First-principles data

formula, space group, system, theory, remark, result
decomposition of surface-bound SiHF to surface-bound SiF and hydrogen adatom on Ir(111), -, -, harmonic transition-state theory on rev-vdW-DF2, this method missed its lab check on barriers; the saddle is mainly another motion than the bond's breaking, "log10 k_fwd (s⁻¹) at 200 °C 12.0; log10 k_fwd (s⁻¹) at 300 °C 12.1; log10 k_fwd (s⁻¹) at 400 °C 12.1; log10 k_b (s⁻¹ per site, unit coverages) at 300 °C 4.5"
hydroxylated β-Ga2O3(010) slab carrying 5.8 bridging and 5.8 terminal OH groups per square nanometer, -, "band of the bend of OH bonded to Ga (mixed with the bend of OH bonded to two Ga; the 4th highest in wavenumber of 4 such; 2 modes per cell), supercell cross-section 1.4 nm²", r²SCAN+rVV10, such values missed their lab check in r2SCAN+rVV10; noisy force constants, intensity-weighted ⟨ν̃_harm⟩ 784 cm^-1; harmonic wavenumber ν̃ of the deuterated analogue (D instead of H) 586 cm^-1
amorphous InGaZnO4, -, "O atom (bonded to 1 In, 1 Ga and 1 Zn; 3.03 Å from the defect) at an O vacancy holding one H (charge +1; as H on metal; the missing O was bonded to 3 In and 1 Zn; nearest metals In at 2.1 Å, In at 2.3 Å, In at 2.4 Å, Zn at 2.4 Å and Zn at 3.0 Å)", r2SCAN, such values missed their lab check; a learned potential made the glass, ¹⁷O quadrupole coupling C_Q (eQV_zz/h) -4.06 MHz; asymmetry η_Q of the quadrupole coupling tensor 0.61
two-atom system of uncharged Ti and Cd in free space, -, "pair energy minus the sum of the isolated-atom energies, lowest state found", scalar-relativistic ωB97M-V, not checked against measurements, potential energy of interaction with the atoms 0.3 Å apart 7057.4 eV; potential energy of interaction with the atoms 0.35 Å apart 4748.3 eV; potential energy of interaction with the atoms 0.4 Å apart 3325.1 eV; potential energy of interaction with the atoms 0.45 Å apart 2400.7 eV; potential energy of interaction with the atoms 0.5 Å apart 1782.1 eV; potential energy of interaction with the atoms 0.6 Å apart 1013.9 eV
Mo(NMe2)4 adsorbed on amorphous Si3N4 with 4.3 NH2 and 4.3 NH per nm², -, "molecular adsorbate, areal density 0.86 nm⁻²", r²SCAN+rVV10, "partly dissociated, with a bond stretched by over 18%; one small patch, and a learned potential made the glass; the surface is metastable, as it has a lower form; a bond of the surface opens", surface distortion energy 2.72 eV; adsorbate strain energy (distortion/interaction analysis) 1.76 eV; interaction energy of the deformed adsorbate and surface -5.75 eV; nonlocal dispersion contribution to the adsorption energy -0.84 eV
first transition state in the aqueous oxidation of the Si-Si bond of Si(OH)3-SiH3 (a cluster model of silicon) by HO2⁻, -, "6 further explicit waters, etchant at 1 mol/L, multistep oxidation; at this point: Si-O forms", ωB97M-V/SMD//B3LYP-D4, -, Si(central)–Si(leaving) Wiberg index 0.89; IAO atomic charge at the Si centre 1.52 e; IAO charge on the leaving Si 0.28 e; Wiberg index of the developing Si···O bond 0.18
free-standing (100) slab of monoclinic (P21/c) HfO2 with 6 cation layers, -, 2 O_ads (peroxide)/27 Å² on each face, one-shot HSE06 on r²SCAN+rVV10 orbitals and geometries, not checked against measurements, "surface energy per unit area (mean of both faces, relative to the crystal and free O2 at 0 K) 2.31 J/m²; E_form from bulk monoclinic P21/c and free molecular O2 at 0 K 655.2 meV per cation; adsorption energy per O atom as peroxide, relative to the bare film and O2 (negative if favorable) 0.416 eV; change in ionization potential relative to the bare film (from the bulk VBM, averaged over both surfaces) 1.42 eV"
the reaction HCOOH* → HCOO* + H* on Cu(111), -, -, harmonic transition-state theory on RPBE//rev-vdW-DF2, -, "log10 k_b (s⁻¹ per site, unit coverages) at 300 °C 6.5; log10 of the probability of reaction per surface impingement from the gas at 300 °C -9.2"
I adatom on Al/Ni-terminated NiAl(110) at an initial O coverage of 10.7 nm⁻², -, cell cross-section 0.94 nm^2, rev-vdW-DF2, the surface itself rearranges, adsorbate net charge from Bader charge analysis -0.34 e; adsorption-induced work function change -0.11 eV; upper end of the adsorbate's harmonic vibrational spectrum 107 cm^-1
Si dangling bond (backed by two N and one O) with added F near the interface of Si4O5N2 on Si(001), -, 1.9 angstroms inside the Si4O5N2 (amorphous) from interface 1, HSE06, one site in one model; shallow levels aren't counted; a lower structure may be missing, Fermi-level-independent charge state within the band gap of Si 0.00 e
Al(CH3)I* → Al(CH3)* + I* on the Al-terminated Al3Ta(110) surface, -, -, r²SCAN+rVV10//rev-vdW-DF2, the same calculation in rev-vdW-DF2 missed its lab check; the saddle has no imaginary mode on a rigid slab; the top lies below the separated reactants or products, forward activation barrier from the adsorbed reactant 0.30 eV
CH3C(CH3)NCHCH* → CH3CCH3* + CHCHN* on Si-terminated NiSi2(111), -, -, rev-vdW-DF2, not checked against measurements, reaction energy for separately adsorbed reactants and products 0.37 eV
elemental ruthenium, Fm-3m, Mo replacing Ru at the coherent twin interface with (111) twin plane, r2SCAN, this method missed its lab check; the reference site may not be converged, "change in fault energy per 1% of sites, estimated for a dilute random solid solution -8.6 mJ/m²"
two-atom system of uncharged Be and Ru in free space, -, "pair energy minus the sum of the isolated-atom energies, lowest state found", scalar-relativistic CCSD(T), not checked against measurements, potential energy of interaction with the atoms 0.125 Å apart 8158.4 eV; potential energy of interaction with the atoms 0.15 Å apart 5899.6 eV; potential energy of interaction with the atoms 0.2 Å apart 3461.3 eV; potential energy of interaction with the atoms 0.25 Å apart 2245.5 eV; potential energy of interaction with the atoms 0.3 Å apart 1510.8 eV; potential energy of interaction with the atoms 0.35 Å apart 1034.9 eV
amorphous gallium-zinc oxide (1:1 Ga:Zn), -, "O atom (neighbours Zn at 1.95 Å (which has 4 O), Ga at 1.97 Å (4 O), Zn at 2.00 Å (4 O), Ga at 2.01 Å (4 O); 2.06 Å from the defect) at an O vacancy (charge +2; the missing O was bonded to 1 Ga and 2 Zn; nearest metals Ga at 1.8 Å, Zn at 2.1 Å, Zn at 2.2 Å, Ga at 3.2 Å and Zn at 3.5 Å)", r²SCAN ΔSCF, "not checked against measurements; a learned potential made the glass; without the cell's charged background, about 0.2 eV higher per unit of positive charge", O 1s core-level binding energy shift relative to the O average in the defect-free film 1.34 eV
gas-phase dissociative ionization e⁻ + La(OMe)2 → La(OMe) + OCH3⁺ (rearranged) + 2 e⁻, -, -, r²SCAN-D4//ωB97X-D3(BJ), not checked against measurements, minimum energy thermochemically required for the reaction at 0 K 11.94 eV
wurtzite Al0.67Sc0.33N with Si on 18.8% of the cation sites and compensating vacancies on 6.25% of the cation sites, -, "stress-free, one quasi-random Al20Sc16Si9N48 cell", r²SCAN+rVV10, -, mean in-plane Born effective charge of N (plane normal to c) -2.76 e; average Born effective charge of N along the c axis -2.89 e
the gas-phase ion-pair formation e⁻ + AlH2F → AlHF⁺ + H⁻ + e⁻, -, -, B2GP-PLYP-D3(BJ)//ωB97X-D3(BJ), not checked against measurements, minimum energy thermochemically required for the reaction at 0 K 10.72 eV
wurtzite-type GaN with strontium substituted on 25% and tin on 25% of the cation sites, -, "σ = 0, Ga24Sr12Sn12N48 SQS (one configuration), lowest path found for P reversal of 48 f.u., no constraint on the path", r²SCAN+rVV10, "not checked against measurements; a structure has almost no gap, so the k-mesh may be too coarse", polarization switching barrier 41.2 meV per formula unit
initially clean InP(110) after adsorption of 8.2 H atoms per nm², -, 1.47 nm^2 surface supercell, r²SCAN+rVV10, this method missed its lab check on level shifts, highest occupied state of the slab's upper half relative to the vacuum level -5.27 eV; E_LUMO − E_vac for the upper half of the slab -3.59 eV
α-quartz SiO2(0001) with 9.7 geminal silanols per nm², -, "etch step (*O)2SiF(OH) + HF(g) → (*O)SiF2(OH) + *OH (HF breaking the Si-O back bond), 1.44 nm² cell", ωB97M-V//r²SCAN+rVV10, r2SCAN+rVV10 missed its lab check on barriers, "E_a from the adsorbed state 1.68 eV; apparent activation barrier relative to the separated reactants 1.21 eV; reverse activation barrier, E_a,rev 1.27 eV"
amorphous Al2O3 surface with an OH density of 7.2 nm⁻², -, "tricarbonyl(cycloheptatriene)molybdenum adsorbed on a full inhibitor layer of ethanol (bound by EtOH + OH* → C2H5O* + H2O; 5.4 per nm²), in-plane cell area 1.11 nm², pressure of the gas 10 Pa", transition-state theory on HSE06-D3(BJ)//r²SCAN+rVV10, not checked against measurements; one patch of a glass that a learned potential made; the slab has a lower form; with estimated vibrations, "log10 of the equilibrium fractional coverage by the intact molecule at 250 °C, ignoring reactions -8.5"
the gas-phase dissociation CFBr2I → CFBr2 + I, -, -, r²SCAN-D4//ωB97X-D3(BJ), not checked against measurements, dissociation energy at 0 K 1.69 eV
the gas-phase dissociative electron attachment e⁻ + InF3(NCMe) → InF2(NCMe) + F⁻, -, NCMe: acetonitrile, r²SCAN-D4//ωB97X-D3(BJ), not checked against measurements, minimum energy thermochemically required for the reaction at 0 K 1.39 eV
the reaction SiClF* → SiF* + Cl* on Si-terminated CoSi2(111), -, -, harmonic transition-state theory on r²SCAN+rVV10//rev-vdW-DF2, the same calculation in rev-vdW-DF2 missed its lab check on barriers, "log10 k_fwd (s⁻¹) at 200 °C 3.3; log10 k_fwd (s⁻¹) at 300 °C 5.0; log10 k_fwd (s⁻¹) at 400 °C 6.1; log10 k_b (s⁻¹ per site, unit coverages) at 300 °C 3.9"
W_5 cluster on the bare TiN(111) surface with Ti as the outermost layer, -, lowest in energy among the flat-lying isomers, PBEsol, includes a change of the slab's own moment; the slab's magnetism may be an artefact, d_min(W-W) in the cluster 2.36 Å; distance to the nearest surface Ti atom 2.48 Å; Σq_Bader over the cluster atoms -2.80 e; cluster net spin magnetic moment from Hirshfeld analysis 0.0 Bohr magnetons; cluster–substrate binding energy excluding the relaxation of the detached cluster (positive = bound) 18.70 eV
one Sb atom on free-standing monolayer 1T-SnS2 with one S vacancy in the upper face, -, -, HSE06+rVV10 on r²SCAN+rVV10 geometries, not checked against measurements, "permeation barrier through the sheet from the upper side, relative to the adsorption site where the atom lands 2.27 eV; E_b(bottom→top) through the sheet, referenced to the landing site 1.49 eV"
gas-phase dissociative ionization e⁻ + AlEtCl → AlCl⁺ + C2H5 + 2 e⁻, -, -, CCSD(T)//ωB97X-D3(BJ), not checked against measurements, minimum energy thermochemically required for the reaction at 0 K 10.45 eV
two-atom system of uncharged Ge and Hg in free space, -, "pair energy minus the sum of the isolated-atom energies, lowest state found", scalar-relativistic r²SCAN, not checked against measurements, potential energy of interaction with the atoms 2.4 Å apart -0.628 eV
C substituting for O together with added H near the amorphous SiO2/amorphous InGaZnO4 interface (structural model 2), -, 1.7 angstroms inside the SiO2 (amorphous) from interface 1, HSE06, one site in one model; the passivant doesn't stay bonded at the defect; includes a wider rearrangement of the stack; this method missed its lab check, "E(+3/+1) − E_V, with E_V of amorphous InGaZnO4 1.30 eV"
reaction of the HF2⁻ anion with AlF2(H2O)–OAl(OH)2(H2O) (model compound for Al2O3) that cleaves the Al–O linkage in water, -, "microsolvated by 3 extra waters, 1 mol/L etchant, metal binds the entering ligand first", B3LYP-D4/C-PCM, "this method missed its lab check; the metal has fewer neighbors than in many solids, so may react far more easily than its film; the metal may hold too few waters; ωB97M-V's barriers on metals are below measured ones; forms with a further bridge, which can be much lower, were left out", G(top) − G(bottom) at 25 °C for the two points that set the ωB97M-V barrier 27.8 kJ mol⁻¹
the gas-phase dissociative electron attachment e⁻ + PdO → Pd⁻ + O, -, -, PBE0-D3(BJ)//ωB97X-D3(BJ), not checked against measurements, minimum energy thermochemically required for the reaction at 0 K 1.82 eV